compound	space group	case	theory	remark	result	experimental value
monoclinic CuAl7	P2/m	C_{i}^0 center, 32-atom supercell	PBEsol	-	DOS within ~0.4 eV of EF 0.387 states/eV per atom	-
α-SnO	P4/nmm	neutral Sn vacancy, under -0.75% of biaxial strain in the (001) plane, 32-atom cell, O-rich	r2SCAN	doubtful: it includes the strain energy of another functional's geometry	energy of formation -1.03 eV	-
orthorhombic Ca2Ge	-	As_{Ge} center, 12.5% As doping	r2SCAN	-	lattice constant a 7.624 Å; b-axis length 4.824 Å; unit cell dimension c 9.063 Å; average bond length at the dopant site (9 nearest neighbors) 3.231 Å; ΔV_atom/V_atom -0.319 %	-
MgO	Fm-3m	(110) surface, 19.3 Å film	PBE	-	γ_surf 2.14 J/m²	MgO (Fm-3m): mean surface energy = 1 J/m² (298 K, in vacuum or inert gas)
hexagonal ordered Ta0.5Nb0.5N	P-6m2	(11-20) slab, 10.3 Å thick film	PET-OMat-S (machine-learned potential)	-	γ_surf 2.21 J/m²	-
triclinic Nb3W5Se8S8	P1	-	PBE+D3(BJ)	-	density ρ 7.543 g/cm^3; average nearest-neighbour interatomic distance 2.457 Å; lattice constant a 6.540 Å; b-axis length 6.541 Å; unit cell dimension c 12.73 Å; W–neighbour distance averaged over the 6 closest atoms 2.478 Å	-
C54-TiSi2	-	(010) slab, 8.2 Å thick film	PBEsol	-	DOS within ~0.2 eV of EF 0.531 states/eV per atom	-
rhombohedral InBP2	R3m	-	PBEsol	-	lattice constant a 3.625 Å; unit cell dimension c 18.80 Å; density ρ 4.368 g/cm^3; average nearest-neighbour interatomic distance 2.117 Å; shortest interatomic contact 1.933 Å	-
monoclinic Al3In3P4As2	Cm	-	PBEsol	-	In–neighbour distance averaged over the 4 closest atoms 2.553 Å; Al–neighbour distance averaged over the 4 closest atoms 2.419 Å	-
BiSbSeTe2	R3m	-	PBE+D3(BJ)	doubtful: the gap is so narrow that the bands may be crossed or inverted	calculated Eg^dir 0.128 eV	-
trigonal ordered Cd0.5Hg0.5S	P3m1	P_{S} center (next to 1 Cd and 3 Hg), 1 out of 18	PET-OMAD-S (machine-learned potential)	-	energy of substitution 1.29 eV	-
hexagonal TiCoSi	P-62m	Ru_{Co} center, 16.7% Ru doping	PBEsol	-	DOS within ~0.4 eV of EF 0.677 states/eV per atom; DOS spin polarization near EF 0.58 %; maximum site-projected spin moment 0.102 Bohr magnetons	-
monoclinic PbSnO2	P21/m	nanosheet, layer number N = 1	PBE	-	electron affinity χ 2.06 eV	-
ferroelectric LiTaO3	-	(11-20) slab, 10.3 Å thick film	r2SCAN+D3(BJ)	-	γ_surf 1.65 J/m²	-
monoclinic InGa2AlSb4	Cm	-	PBE	-	Ga–neighbour distance averaged over the 4 closest atoms 2.703 Å; In–neighbour distance averaged over the 4 closest atoms 2.835 Å	-
tetragonal Nb2Mo3	I4/mmm	(110) slab, 6.7 Å thick film	PBEsol	-	γ_surf 2.99 J/m²	-
SnGe3	P3m1	(11-20) surface, 8.3 Å film, hydrogen-capped	PBEsol+D3(BJ)	-	electron affinity χ 3.51 eV	-
tetragonal InGaAl2N4	P-42m	In_{Al}^0 center, vs. pure elements, 32 atoms/cell	PBE+D3(BJ)	doubtful: it includes the strain energy of another functional's geometry	energy of formation 3.10 eV	-
cubic Cu3Sn4O12	Im-3	Ge_{Sn} center, 12.5% Ge doping	HSE06	-	total magnetic moment per cell 2 Bohr magnetons; maximum site-projected spin moment 0.356 Bohr magnetons	-
cubic Zn4HfSnO8	F-43m	-	PBE	-	K0 153 GPa	-
YNbV5Sn6	Cmm2	-	PET-OMAD-S (machine-learned potential)	-	K0 123 GPa	-
rhombohedral SnBiSbTe4	R3m	nanosheet, layer number N = 1	PBE0	doubtful	electron affinity χ 4.08 eV	-
orthorhombic SrZrO3	Imma	-	HSE06@PBE	-	calculated energy gap 5.43 eV	-
orthorhombic CdAs	Pbca	(010) slab, 11.7 Å thick film	PBEsol	-	electron affinity χ 4.21 eV	-